Formula	Symmetry	Theory	Result
BaAgCuSb₂	P4/nmm	AM05	DOS within ~0.2 eV of EF 0.363 states/eV per atom
Ba₅Hf₄Se₁₃	I4/mmm	MACE-MPA-0 (machine-learned potential)	second-order elastic constant C44 18.04 GPa; polycrystalline Poisson's ratio ν (Hill average) 0.296; longitudinal sound velocity vl (polycrystalline) 3.676 km/s; shear sound speed (polycrystalline) 1.980 km/s; Debye characteristic temperature from elastic data 212.9 K